DFT results

formula & space group & system & theory & result \\
\hline
GaAlP2 & P-4m2 & +1.5% uniaxial strain along [100] & LDA & mean atomic volume 20.2 Å3/atom \\
Al2 Ga1 N4 Y1 & P3m1 & - & PBEsol & hole effective mass (harmonic mean over directions) 0.826 m_0 \\